Calculations on N-Nb2O5 with HSE yield a net moment of 0.0 μB per atom.
Calculations on Nb3S2 [#139] with r2SCAN+rVV10 yield a net moment of 0.0 μB per atom.
With r²SCAN, we obtain for Mo16Ni31Sn [Fmm2] a net moment of 0.0 μB per atom.
Calculations on SmCuPb [#186] with r²SCAN (remark: 4f moments left out) yield a net moment of 0.0 μB per atom.
With r²SCAN, we obtain for Ca7CuNb8F48 [#2] (remark: the magnetic order is undecided) a net moment of 0.1 μB per atom.
Calculations on Sn7MoO16 [P-1] with r2SCANh yield a net moment of 0.0 μB per atom.
With r²SCAN, we obtain for Hf3BN2 [Immm] a net moment of 0.0 μB per atom.
Calculations on Hf3Au4 [I4/mmm] with r²SCAN yield a net moment of 0.0 μB per atom.
Calculations on K2MoF5 [Pnma] with r2SCAN+U yield a net moment of 0.0 μB per atom.
With r²SCAN, we obtain for pyrochlore Pb2Ta2O7 [Fd-3m] a net moment of 0.0 μB per atom.
Calculations on Ca2PtN2 [#12] with r2SCAN+rVV10 yield a net moment of 0.0 μB per atom.
Calculations on SrMgFe2Ti2(PO4)6 [#146] with r2SCAN+U yield a net moment of 0.0 μB per atom.
With r²SCAN, we obtain for LiWO3 [#161] a net moment of 0.0 μB per atom.
Calculations on BaUO3 [Pnma] with r²SCAN (remark: the magnetic order is undecided) yield a net moment of 0.4 μB per atom.
Calculations on Be2Si2As3P [C2] with r2SCAN+rVV10 yield a net moment of 0.0 μB per atom.
With r2SCANh, we obtain for HfCd8Sn3Ge4P16 [#82] a net moment of 0.0 μB per atom.
Calculations on ZrFe3 [#194] with r²SCAN yield a net moment of 1.5 μB per atom.
With r2SCAN+rVV10, we obtain for KNa3Al4S6 [#12] a net moment of 0.0 μB per atom.
Calculations on NaTlTe [P4/nmm] with r2SCAN+rVV10 yield a net moment of 0.0 μB per atom.
Calculations on TaNi15Cu4 [P4/mmm] with r²SCAN (remark: the magnetic order is undecided) yield a net moment of 0.3 μB per atom.
With rev-vdW-DF2, we obtain for BiScTe3 [#10] a net moment of 0.0 μB per atom.
Calculations on NaV2O4 [Pmmn] with r2SCAN+U (remark: the magnetic order is undecided) yield a net moment of 0.4 μB per atom.
Calculations on Tb2AuSb4 [#115] with r2SCAN+rVV10 (remark: 4f moments left out) yield a net moment of 0.0 μB per atom.
Calculations on YTa3N6 [Ia-3] with r²SCAN yield a net moment of 0.0 μB per atom.
With r2SCAN+rVV10, we obtain for Sr3Ti2O6 [#139] a net moment of 0.0 μB per atom.
Calculations on Pb5Nb3O12F [#176] with r²SCAN yield a net moment of 0.0 μB per atom.
With r2SCAN+rVV10, we obtain for Ca3La3GaSi2 [P-62m] a net moment of 0.2 μB per atom.
With r2SCAN+rVV10, we obtain for CdSnGeAsP [#1] a net moment of 0.0 μB per atom.
With DFT-LDA, we obtain for Y6C2N [#12] a net moment of 0.0 μB per atom.
Calculations on Pd8Ga2Te [#12] with r²SCAN yield a net moment of 0.0 μB per atom.
Calculations on Ba8ScZr7O24 [Pm-3m] with r2SCAN0 yield a net moment of 0.0 μB per atom.
Calculations on LiBiMgO4 [#74] with r²SCAN yield a net moment of 0.0 μB per atom.